Compound	Space group	System	Functional	Remark	Result
(110) Au5Cu3 surface	P4/mmm, No. 123	film thickness 4.0 Å	AM05	-	electron work function 5.09 eV
orthorhombic SrIrO3	-	-	MS1	doubtful: it includes the strain energy of another functional's geometry	E_f -1.59 eV atom⁻¹